DFT results

At the rev-vdW-DF2 level, Ni(CH2CHCH2)2 dissociation into Ni(CH2CHCH2) and CH2CHCH2 on the Ni-terminated (100) surface of δ-Ni2Si (lattice axes b < a < c) (remark: this method puts whole depositions too far uphill) shows a reaction energy with each species adsorbed separately of -0.52 eV.
According to r²SCAN-D4//ωB97X-D3(BJ), gaseous Re(O)Me (name: methyloxorhenium) (remark: the singlet is spin-contaminated, so the true gap is probably about twice this) has a ΔE_elec(singlet − triplet) of 0.16 eV.
At the r²SCAN+rVV10//rev-vdW-DF2 level, SiBr2Cl/NbSi2(10-12) (Si-terminated) (remark: the same calculation in rev-vdW-DF2 missed its lab check; some starts fell apart, so it may be short-lived) shows a ΔE_form (ref. HCl(g), SiH4(g), HBr(g), H2(g)) of -3.44 eV.
At the PW6B95-D3(BJ)//ωB97X-D3(BJ) level, the gas-phase conversion of TiF4 to Ti(OOH)F3 via protonolysis by H2O2 with release of HF (remark: the same calculation in ωB97M-V missed its lab check on transition metals' reaction enthalpies) shows a Δ_rH(298 K) of 21.1 kJ mol⁻¹.
At the PBEsol ΔSCF on r²SCAN+rVV10 geometries level, a C atom (bonded to H and 2 C) of intact adsorbed acetylacetone (enol) on hydroxylated m-HfO2(-111) with terminal and bridging OH coverages of 2.3 and 2.3 nm⁻² (coverage 0.76 per nm²) (remark: not checked against measurements; at best metastable, as a reacted form is lower; a bond of the surface opens) shows a C 1s binding energy shift relative to C bonded to H and 2 C in gas-phase acetylacetone of -1.29 eV.
At the HSE level, a B substitutional on O in MgO (charge +3, B relaxed off the site, like an interstitial beside a vacancy) shows a boron–magnesium separation for the 5th to 7th nearest Mg atoms in the combined coordination environment of B and its original site of 3.59 Å and a B–Mg bond-stretching force constant (5th to 7th closest Mg atoms among the neighbours of B and of its original site) of 0.9 eV/Å².
According to r²SCAN+rVV10, the reaction [C5H4N]* + Hf(NMe2)4 → NMe2* + [C5H4N]Hf(NMe2)3* (Hf(NMe2)4 = tetrakis(dimethylamido)hafnium) at a full inhibitor layer of pyridine (bound by pyridine → C5H4N* + H*; 3.8 per nm²) on bare C54 TiSi2(001) surface (1.57 nm² cell) (remark: not checked against measurements; from a constrained structure, not a true saddle; the slab has a lower form) has a saddle-point energy relative to the isolated reactants of 2.74 eV and a barrier height measured from the adsorbed state of 3.48 eV.
At the r²SCAN on r²SCAN+rVV10 geometries level, a Ga atom (bonded to 3 F, and to O of the surface) of intact adsorbed GaF3 on surface-hydroxylated (0001) α-Al2O3 (areal density of bridging OH = 15.3 nm⁻²) (coverage 0.73 per nm²) shows a Q_Bader of Ga (ground state) of 2.04 e, a Q_Bader of Ga (final state, incl. core-hole charge) of 2.49 e and a screening electrons gained by the adsorbate with the core hole (Bader count, which overstates charge transfer) of 0.24.
According to r²SCAN, a silicon dangling bond with three silicon back bonds near the interface of HfO2 on SiO2/Si(001) (0.6 Å into the Si from interface 4, the lower (001) face of Si against SiO2, total charge 0, reaction: Si• + H2O → Si-OH + H) (remark: one path at one site in one model; the released atom ends up bonded, not free; not checked against measurements) has an initial-state energy relative to the isolated neutral dangling bond and gas-phase H2O of -0.07 eV, a transition-state energy relative to the isolated neutral dangling bond and gas-phase H2O of 1.06 eV and a final-state energy relative to the isolated neutral dangling bond and gas-phase H2O of 0.18 eV.
At the PBEsol ΔSCF on r²SCAN+rVV10 geometries level, a C atom (bonded to 3 H and Si; one of 3 alike) of intact adsorbed SiMe3Cl on adsorbate-free cubic-phase TaN(100) with structural distortion (coverage 0.65 per nm²) (remark: not checked against measurements; the thin slab distorts; the surface is metastable, as it has a lower form; the slab is probably too thin, so it may be 0.4 eV off; at best metastable, as a reacted form is lower; a charge-transfer final state, so the main line may lie higher) shows a binding-energy shift ΔE_B of the C 1s level from that of C bound to 3 H and Si in gaseous (CH3)3SiCl after addition of the adsorbate-free surface's work function φ of -0.60 eV.
At the DD-r²SCAN level, Mn at a substitutional site in diamond (C) (in its lowest form at each charge) shows a relaxation volume for q = -1, E_F at the VBM of 9.0 Å^3, a relaxation volume in charge state -1 with the Fermi level at the conduction band minimum of 8.1 Å^3, a change in formation energy per unit tensile biaxial strain in the (001) plane for charge state -1 with the Fermi level at the valence band maximum of -472 meV/% and a strain derivative of the defect formation energy under uniaxial tension along [110], charge state -1, Fermi level at the VBM of -233 meV/%.
At the r²SCAN level, a Zn atom (bonded to 4 O; 3.77 Å from the defect) at interstitial H (charge -1; as H on metal; nearest metals Zn at 1.6 Å, In at 2.3 Å, In at 2.5 Å, Zn at 2.8 Å and In at 3.1 Å) in amorphous In-Zn oxide (In:Zn = 1:2) (remark: not checked against measurements; a learned potential made the glass; the structure isn't a minimum in HSE06; usually not the lowest form at this charge; includes a lasting rearrangement of the glass; without the cell's charged background, about 0.2 eV higher per unit of positive charge; with the core hole its sign may differ) shows a Zn 1s BE shift (initial state only) vs. mean Zn BE of the defect-free film of 0.15 eV and an initial-state Zn 1s core-level binding energy shift relative to the same atom in the defect-free structure of 0.07 eV.
According to rev-vdW-DF2 with HSE06 band edges, W at a substitutional site in Ge (with the pure elements as reservoirs) (remark: an unsure finite-size correction; not checked against measurements) has a formation energy for E_F in the middle of the band gap of 3.69 eV and a defect charge state q (E_F at midgap) of 0.00 e.
According to r²SCAN+rVV10, Pca2₁ Hf0.5Zr0.5O2 with 3.12% Sr on cation sites, compensated by vacancies on 1.56% of O sites ((111) film at 0% biaxial strain, one quasi-random Zr16Hf15SrO63 cell, single domain, axis 1 the long one and 3 along the polarization as counted from fluorite) (remark: not checked against measurements) has a piezoelectric stress coefficient e33 of -1.49 C m⁻², a piezoelectric stress coefficient e31 of -1.44 C m⁻², a piezoelectric stress coefficient e32 of -1.72 C m⁻², a piezoelectric stress coefficient e15 of -0.23 C m⁻² and a piezoelectric stress coefficient e24 of 0.61 C m⁻².
At the transition-state theory on optB88-vdW//r²SCAN+rVV10 level, the reaction HfCl4 → HfCl3* + Cl* at a full inhibitor layer of 3-hexyne (bound by hexyne → C6H9* + ½ H2; 3.2 per nm²) on clean ruthenium (0001) surface (1.57 nm² cell, gas at 10 Pa) (remark: not checked against measurements; an unconfirmed saddle; the product can fall back, so it assumes a further step that takes 1 s; with estimated vibrations) shows a log10(net TOF / s⁻¹) at 150 °C, without competing reactions of -16.6, a log10(net TOF / s⁻¹) at 250 °C, without competing reactions of -15.9 and a log10(net TOF / s⁻¹) at 350 °C, without competing reactions of -15.5.
At the r²SCAN ΔSCF on r²SCAN+rVV10 geometries level, a surface Mo atom (bonded to 10 Mo, and to Si of the adsorbate; 0.1 Å above the adsorbate-free surface's top heavy atom) beside the adsorbed product of the step SiH2Cl2 → SiH2Cl* + Cl* on adsorbate-free Mo(110) (coverage 0.89 per nm²) (remark: its lab check passed, but had no case like this; the product may have lower forms) shows a binding energy of the Mo 3d5/2 photoemission line (zero at the Fermi level, calibrated using one measured line) of 227.66 eV, a Mo 3d5/2 binding energy shift relative to the substrate peak of -0.23 eV, a Mo 3d5/2 initial-state shift vs. the substrate line of -0.14 eV and a Mo 3d5/2 final-state shift vs. the substrate line of -0.09 eV.
According to rev-vdW-DF2, H2O/W2N(001) (clean surface, tetragonal β-Mo2N-type phase) (coverage 0.68 per nm², intact) (remark: the surface is metastable, as it has a lower form) has a length of the shortest adsorbate-to-surface O-W bond of 2.25 Å.
According to ωB97M-V//ωB97X-D3(BJ), the production of CF3⁻ plus CF3CHOH by dissociative attachment of a free electron to vapor-phase (CF3)2CHOH (parent molecule: hexafluoroisopropanol) (remark: not checked against measurements) has an E_th (thermochemical, 0 K) of 2.01 eV.
According to PBEsol on r²SCAN geometries, P replacing Si at a stacking fault with (110) fault plane in MoSi2 (I4/mmm) (with a shift of 1/4[1-11]) (remark: not checked against measurements) has a segregation energy at the site closest to the fault plane (negative = bound) of 0.182 eV and a ΔE_seg (most favorable site near the fault, negative = segregation favored) of 0.045 eV.
At the HSE06 on r²SCAN geometries level, crystalline germanium (Fd-3m) with 3.4×10²⁰ cm⁻³ of phosphorus impurities occupying 0.781% of the lattice sites (periodic array of neutral dopants, at the undoped r2SCAN lattice, no spin-orbit coupling, conduction band edge taken at L) (remark: not checked against measurements) shows an rms electron–defect scattering matrix element of the dopant multiplied by supercell volume Ω, for q = 0.96 Å⁻¹ at 0.02 eV from the conduction band edge of 160 eV Å³.
At the GGA-PBEsol level, interstitial H at the Σ9 (221)[1-10] symmetric tilt grain boundary in fluorite CoSi2 (0.79 solute atoms per nm²) (remark: not checked against measurements) shows an E_seg at the most stable site vs. the same site type in bulk CoSi2 (negative if bound) of -0.67 eV.
According to ωB97M-V/SMD//B3LYP-D4, the aqueous cleavage of the Si-O bond of SiF3-OSi(OSiH3)3 (a cluster model of SiO2) by acid hydrolysis with H3O⁺ (3 further explicit waters, etchant at 1 mol/L, associative path) (remark: this method missed its lab check; probably too high, as the hydronium must stay beside the bond) has a ΔG‡ of TS4 (Si–O bond scission) measured from the separated reactants at 25 °C of 64.0 kJ mol⁻¹ and a Gibbs energy ΔG of the post-reactive complex relative to the reactants at infinite separation (25 °C) of 53.6 kJ mol⁻¹.
According to CCSD(T)//ωB97X-D3(BJ), the gas-phase dissociative ionization e⁻ + HfMeCl → HfMe + Cl⁺ + 2 e⁻ (remark: not checked against measurements; spin-contaminated) has an E_th (thermochemical, 0 K) of 18.03 eV.
According to rev-vdW-DF2//r²SCAN+rVV10, the etch step *Zn + *OH + HBr(g) → *Zn-Br + H2O(g) (HBr turning OH into H2O) on hydroxylated wurtzite ZnO(0001), with 5.6 bridging OH per nm² (1.08 nm² cell) (remark: not checked against measurements; a better way to the gas may need less; the polar slab has an unscreened field) has a desorption energy E_des of the volatile product of 1.04 eV.